Calculations on CdBaF4 (Cmc21) with DFT-r2SCAN yield an E_form of -3.30 eV atom⁻¹.
Calculations on MgCu5 (Cmmm) with MACE-MPA-0 (machine-learned potential) yield an E_form of -0.04 eV atom⁻¹.
Calculations on Rb4SnP2 (R-3m) with DFT-PBEsol yield an E_form of -0.12 eV atom⁻¹.
Calculations on La2Sc (I4/mmm) with vdW-DF3-opt2 yield an E_form of 0.07 eV atom⁻¹.
Calculations on CdAg2GeTe2Se2 (C2) with DFT (LDA) yield an E_form of -0.16 eV atom⁻¹.
With MS-PBEl, we obtain for Zn2Pb3Te5 (R3m) (remark: doubtful: it includes the strain energy of another functional's geometry) an E_form of -0.34 eV atom⁻¹.
With MACE-MPA-0 (machine-learned potential), we obtain for ordered CuSnAs1.5Sb0.5 (C2) an E_form of -0.01 eV atom⁻¹.
Calculations on NaRb5O2Te (P4/mmm) with SevenNet-l3i5 (machine-learned potential) yield an E_form of -1.02 eV atom⁻¹.
Calculations on RbICl (P-1) with N12 (remark: doubtful: it includes the strain energy of another functional's geometry) yield an E_form of -1.27 eV atom⁻¹.
With PET-OMat-S (machine-learned potential), we obtain for ZrSc4Mg3 (P4/mmm) an E_form of -0.03 eV atom⁻¹.
With RPA@r2SCAN, we obtain for Ga3PtTa2 (R-3m) an E_form of -0.41 eV atom⁻¹.
Calculations on ordered In0.4Ga0.2Al0.4P (R3m) with PET-MAD-S 1.6 (machine-learned potential) yield an E_form of -0.52 eV atom⁻¹.
Calculations on SnTaHfSe6 (P3m1) with DFT (LDA) yield an E_form of -0.80 eV atom⁻¹.
Calculations on MnInCu2Se4 (I-42m) with DFT (LDA) (remark: doubtful: it includes the strain energy of another functional's geometry) yield an E_form of -0.23 eV atom⁻¹.
Calculations on TaTi5 (P-62m) with DFT-r2SCAN yield an E_form of 0.06 eV atom⁻¹.
With PET-OMAD-S+D3(BJ) (machine-learned potential), we obtain for Ga4MgAs4Se (R3m) an E_form of -0.41 eV atom⁻¹.
Calculations on ScLi2BO4 (I-4) with optPBE-vdW yield an E_form of -2.76 eV atom⁻¹.
Calculations on Sc3HfTa2P6 (C2/m) with r2SCAN+rVV10+SOC yield an E_form of -1.32 eV atom⁻¹.
Calculations on Rb2SeF4Br2 (I4/mmm) with MS2 (remark: doubtful: it includes the strain energy of another functional's geometry) yield an E_form of -1.85 eV atom⁻¹.
With r2SCAN+rVV10, we obtain for Al2Pt3Ca (P6/mmm) an E_form of -1.08 eV atom⁻¹.
Calculations on Li5CuO2Te (P4/mmm) with DFT-r2SCAN yield an E_form of -1.45 eV atom⁻¹.
Calculations on NbTiSiC (P-3m1) with DFT-r2SCAN yield an E_form of -0.75 eV atom⁻¹.
With DFT-HSE06, we obtain for In3B2P2Sb3 (R3m) an E_form of 0.34 eV atom⁻¹.
With DFT-r2SCAN, we obtain for Ir2NbTiY (I-4m2) an E_form of -0.81 eV atom⁻¹.
Calculations on Si5C (Imm2) with optB88-vdW (remark: doubtful: it includes the strain energy of another functional's geometry) yield an E_form of 0.12 eV atom⁻¹.
With r2SCAN+rVV10, we obtain for FeLa2LiO6 (R-3) (remark: not the ground state) an E_form of -2.85 eV atom⁻¹.
Calculations on ScAlN2 (R-3m) with DFT-PBEsol yield an E_form of -1.67 eV atom⁻¹.
With GAM, we obtain for In6PAs3Sb2 (P3m1) an E_form of -0.04 eV atom⁻¹.
With N12, we obtain for ordered In0.5Al1.5BP3 (P3m1) an E_form of -0.15 eV atom⁻¹.
With SCAN+rVV10, we obtain for Sn4GeSi3 (R3m) (remark: doubtful: it includes the strain energy of another functional's geometry) an E_form of 0.20 eV atom⁻¹.
With PBEsol+SOC, we obtain for AcCsTe2 (P63/mmc) (remark: doubtful: it includes the strain energy of another functional's geometry) an E_form of -1.44 eV atom⁻¹.
Calculations on PdHfBa2O6 (Fm-3m) with DFT-PBEsol yield an E_form of -2.55 eV atom⁻¹.